Simulation summary

r2SCAN+rVV10 run on CsTl2ZnCl5 (cesium thallium zinc chloride) (I4/mcm) finished: energy separation between the two highest valence bands = 0.00 eV
r²SCAN run on Sc4GaAlO (Cmcm) finished: −ε′/ε″ (633 nm) = 0.06, solar-weighted absorptance of an optically thick sample = 46 %, luminous transmittance of a 10 nm thick film = 33 %, hyperbolic bandwidth = 0.00 eV, average interband dielectric loss factor ε″ over the 800–2500 nm band = 34
HSE06 run on KTl2RuBr6 (potassium thallium ruthenium bromide) (R-3) finished: maximum absolute site-projected moment within Ru spheres = 0.80 Bohr magnetons
r²SCAN run on BiSc6Se4 (bismuth scandium selenide) (Cmcm) finished: calculated E_g^SOC = 0.00 eV
r2SCAN+rVV10 run on Tl2SrSnCl6 (thallium strontium tin chloride) (R3) finished: formation enthalpy = -1.68 eV/atom
r²SCAN run on BaCa2ZnO4 (barium calcium zinc oxide) (Cmcm) finished: energy separation between the two highest valence bands = 0.00 eV
r²SCAN run on TaNb3(PO4)6 (R3) finished: number of electrons in occupied 2p states per O atom = 4.8, occupied O 2p band center relative to the valence band maximum = -6.34 eV
r²SCAN run on Ba-La-Rh compound Ba2LaRh (P4/nmm) (remark: metallic, and in good metals electrons carry most of the heat) finished: bulk modulus divided by modulus of rigidity = 1.81, longitudinal speed of sound = 2.53 km s⁻¹, transverse wave speed c_T = 1.43 km s⁻¹, average sound velocity = 1.59 km s⁻¹, Debye temperature = 134 K, minimum lattice thermal conductivity = 0.24 W/m·K
r²SCAN run on Ca2InSi2 (calcium indium silicide) (P4/mbm) finished: average Bader volume per Ca atom = 14.4 Å^3, average Bader volume per In atom = 30.3 Å^3, average Bader volume per Si atom = 28.3 Å^3
r²SCAN run on Fe-Pt compound Fe2Pt (Fd-3m) finished: imaginary part of the dielectric constant due to interband transitions at 0.5 eV = 52, imaginary part of the dielectric constant due to interband transitions at 0.75 eV = 20, imaginary part of the dielectric constant due to interband transitions at 1 eV = 21, imaginary part of the dielectric constant due to interband transitions at 1.25 eV = 22, imaginary part of the dielectric constant due to interband transitions at 1.5 eV = 24, imaginary part of the dielectric constant due to interband transitions at 2 eV = 22
r²SCAN run on AgLaAsO (P4/nmm) finished: plasma frequency ω_p = 2.68 eV, root mean square (RMS) electron velocity on the Fermi surface = 3.09 ×10⁵ m/s, ρ_0 × λ = 22.9 ×10⁻¹⁶ Ω m², ω_p,min = 1.64 eV, largest intraband plasma frequency = 3.08 eV, ρλ product along the best axis = 17.6 ×10⁻¹⁶ Ω m²
r²SCAN run on germanium monosulfide (Fddd) finished: formation enthalpy = -0.16 eV/atom; vs expt.: GeS (Pnma): formation enthalpy -17 kcal/mol (298 K)
r²SCAN run on Sr2PtGe (strontium platinum germanide) (P21/m) finished: average Bader volume per Sr atom = 21.6 Å^3, average Bader volume per Pt atom = 37.0 Å^3, average Bader volume per Ge atom = 33.8 Å^3
r²SCAN run on Tm-Pt-Ga compound TmPtGa (Pnma) finished: real dielectric function ε_1(633 nm) = -1.4, imaginary permittivity ε″ at 633 nm = 11
r2SCAN+rVV10 run on AgRh2Te4 (silver rhodium telluride) (Fd-3m) finished: shear modulus = 17.9 GPa, Young's modulus (Y) = 50.1 GPa, Poisson's coefficient ν = 0.40, D_calc = 7.74 g/cm^3, incompressibility K = 80.4 GPa, universal anisotropic index = 0.00
HSE06 run on KSr3C4O12 (R32) finished: calculated VBM–CBM gap = 0.00 eV
r2SCAN+rVV10 run on Na2ScGaBr6 (sodium scandium gallium bromide) (R3) finished: minimum Sc–Br interatomic distance = 2.64 Å, minimum Na–Br interatomic distance = 2.89 Å, minimum Ga–Br interatomic distance = 2.95 Å
r2SCAN+U run on columbite-type NiV2O6 (Pbcn) finished: elastic stiffness constant C11 = 267 GPa, elastic stiffness constant C12 = 116 GPa, elastic stiffness constant C13 = 118 GPa, elastic stiffness constant C22 = 247 GPa, elastic stiffness constant C23 = 125 GPa, elastic stiffness constant C33 = 286 GPa
r²SCAN run on silver permanganate (P21/c) finished: average Bader volume per Ag atom = 16.1 Å^3, average Bader volume per Mn atom = 7.2 Å^3, average Bader volume per O atom = 14.4 Å^3
r2SCAN+U+rVV10 run on iron(II) tetrafluoroborate (C2/m) finished: shear modulus = 11.2 GPa, Young's modulus (Y) = 28.6 GPa, Poisson's coefficient ν = 0.28, D_calc = 3.06 g/cm^3, incompressibility K = 14.9 GPa, universal anisotropic index = 5.3
r²SCAN run on Mg2AgGe2 (magnesium silver germanide) (P4/mbm) finished: electronic DOS at the Fermi energy = 0.29 per eV per atom
r²SCAN run on HfTaNb2C4 (P2/m) finished: V_zz at the Hf nucleus = -2.32 ×10²¹ V/m², asymmetry parameter η of the Hf EFG tensor = 0.43, magnitude of e²qQ/h at the Hf site = 189 MHz, Hf NQR frequency ν_NQR (highest line) = 39.7 MHz, V_zz at the Ta nucleus = -5.00 ×10²¹ V/m², asymmetry parameter η of the Ta EFG tensor = 0.46
r²SCAN run on Lu-Pt-Ga compound LuPtGa (Pnma) finished: formation enthalpy = -1.18 eV/atom
r²SCAN run on Sc-Ru-Pt compound Sc6Ru5Pt (Cmmm) finished: reflectance trough wavelength = 450 nm, reflectance at the dip minimum = 38 %